- Pt4Pd3Si in I4/mmm, sheared by +3.38% between the [110] and [001] axes: rev-vdW-DF2 density of states N(E) averaged over approximately EF ± 0.2 eV 1.003 states/eV per atom
- Na2LiFe3O6 in C2/m: DFT-HSE06 atomic volume 10 Å3/atom
- SrMgPdSi2 in I-4m2: HISS+SOC atomic volume 20 Å3/atom
- BaSrAg4S4 in C2/m: AM05 atomic volume 22 Å3/atom
- In3Sn in Pm-3m: N12-SX (remark: doubtful) density of states N(E) averaged over approximately EF ± 0.2 eV 0.350 states/eV per atom
- Ge3SiO8 in Immm, on the lattice of Sn3SiO8: DFT-HSE06 theoretical band gap 1.6 eV
- YIn2S3 in P-3m1, lattice fixed to that of YSc2S3: DFT-HSE06 (remark: without LO-TO splitting) highest-frequency Γ mode without LO–TO splitting 294 1/cm
- InNi2Si2 in I4/mmm: DFT-r2SCAN theoretical band gap 0.0 eV